r2SCAN predicts that ZrTi₂C₂ in R3̄m has a magnetic moment per atom of 0.0 μB/atom.

r2SCAN+rVV10 gives Al5As3Se3 in Cm a magnetic moment per atom of 0.0 μB/atom.

r2SCAN gives Sr₂NdCu₂O₇ in I4/mmm (remark: 4f moments left out) a magnetic moment per atom of 0.0 μB/atom.

HSE06 gives CuTaW₃O₁₂ in P1̄ a magnetic moment per atom of 0.0 μB/atom.

r2SCAN predicts that Pd₄Ga₃Sb in P2₁ has a magnetic moment per atom of 0.0 μB/atom.

r2SCAN gives Cd(OH)Cl in P3̄m1 a magnetic moment per atom of 0.0 μB/atom.

r2SCAN+rVV10 gives CsRbHf₄Zr₄N₁₀ in Pmc2₁ a magnetic moment per atom of 0.0 μB/atom.

r2SCAN gives Zr2O3S in P21 a magnetic moment per atom of 0.0 μB/atom.

r2SCAN gives AcZr₂N₃ in Immm a magnetic moment per atom of 0.0 μB/atom.

r2SCAN gives Pd₃Ge in Pnma a magnetic moment per atom of 0.0 μB/atom.

r2SCAN gives CoTcSi₁₄N₃₂ in P1̄ (remark: the magnetic order is undecided) a magnetic moment per atom of 0.0 μB/atom.

r2SCAN gives ZrFe₂Si₂ in I4/mmm a magnetic moment per atom of 1.0 μB/atom.